We ran HSE06 on a slab cut parallel to the (11-20) plane of CaCu2Al (approximately 10 Å thick) and found that its near-Fermi-level density of states (DOS, window half-width ≈ 0.2 eV) is 0.419 states/eV per atom.
When the (100) surface plane of tetragonal La6ZnIn (space group No. 139) (7.9 Å slab) is calculated with GGA-PBEsol, the near-Fermi-level density of states (DOS, window half-width ≈ 0.2 eV) is 1.202 states/eV per atom.
When the (100) surface plane of tetragonal Ba2Fe2OSe2F2 (space group No. 139) (6.2 Å slab) is calculated with r²SCAN, the near-Fermi-level density of states (DOS, window half-width ≈ 0.2 eV) is 0.222 states/eV per atom, the spin polarization ratio near the Fermi energy is -49.57 % and the highest spin magnetic moment among all atomic sites is 3.655 μ_B.
We ran PBEsol+D3(BJ) on the (100) surface plane of monoclinic Mg2Zn3Al2 (space group No. 12) (9.1 Å slab) and found that its near-Fermi-level density of states (DOS, window half-width ≈ 0.2 eV) is 0.300 states/eV per atom.
We ran LDA on the (001) surface plane of tetragonal Hf2Sb (space group No. 139) (18.9 Å slab) and found that its near-Fermi-level density of states (DOS, window half-width ≈ 0.2 eV) is 1.119 states/eV per atom.
When the (10-10) surface plane of trigonal Y3ZnGa2 (space group No. 164) (8.6 Å slab) is calculated with GGA-PBEsol, the near-Fermi-level density of states (DOS, window half-width ≈ 0.2 eV) is 0.708 states/eV per atom.
We ran GGA-PBEsol on orthorhombic InAu2Sb (space group No. 59) and found that its near-Fermi-level density of states (DOS, window half-width ≈ 0.2 eV) is 0.321 states/eV per atom.
We ran GGA-PBEsol on the (110) surface plane of tetragonal Fe2Co3Pt5 (space group No. 123) (7.6 Å slab) and found that its near-Fermi-level density of states (DOS, window half-width ≈ 0.2 eV) is 1.187 states/eV per atom, its spin polarization ratio near the Fermi energy is -54.06 % and its highest spin magnetic moment among all atomic sites is 3.143 μ_B.
When the (001) surface of Ta6Nb5 (space group C2/m) (12.4 Å film) is calculated with GGA-PBEsol, the near-Fermi-level density of states (DOS, window half-width ≈ 0.2 eV) is 1.315 states/eV per atom.
When the (110) surface of MnNiN2 (space group I-42d) (9.0 Å film) is calculated with rev-vdW-DF2, the near-Fermi-level density of states (DOS, window half-width ≈ 0.2 eV) is 0.677 states/eV per atom.
When the (101) surface plane of tetragonal Ba2Sr2Zn (space group No. 139) (12.1 Å slab) is calculated with GGA-PBEsol, the near-Fermi-level density of states (DOS, window half-width ≈ 0.2 eV) is 1.559 states/eV per atom.
We ran r²SCAN+SOC on the (111) surface of Hf2Ru6C (space group Fm-3m) (18.3 Å film) and found that its near-Fermi-level density of states (DOS, window half-width ≈ 0.2 eV) is 0.988 states/eV per atom.